r2SCAN+rVV10 with HSE06 band edges predicts that a substitutional O impurity at the F site (O(F)) in AgC₆F₅ (space group Cmcm) (8g (0.24, 0.4, 0.25), in the defect's most favourable growth limit) has a defect formation energy at mid-gap of 0.67 eV. r2SCAN with HSE06 band edges gives a Dy self-interstitial (Dyᵢ) in rhombohedral DyOF (growth conditions giving the lowest defect formation energy) a defect formation energy at mid-gap of 1.42 eV. r2SCAN with HSE06 band edges predicts that a substitutional Mg impurity at the Cu site (Mg(Cu)) in LaBiCu₂O₂Se₂ (space group P4mm) (growth conditions giving the lowest defect formation energy) has a defect formation energy at mid-gap of 1.99 eV. r2SCAN with HSE06 band edges gives a substitutional N impurity at the O site (N(O)) in trirutile ZnSb₂O₆ (Wyckoff 4f, x = 0.31, y = 0.31, z = 0, most favourable chemical potentials for this defect) a defect formation energy at mid-gap of 3.33 eV.